| compound | case | theory | remark | lowest segregation energy, referenced to a substitutional site in bulk IrAl (negative values favour segregation) [eV] |
|---|---|---|---|---|
| Cu substituting for Al at the Σ3 (111)[1-10] symmetric tilt grain boundary in IrAl with the CsCl structure | 1 solute atom per 0.62 nm² | r2SCAN | not checked against measurements | 0.76 |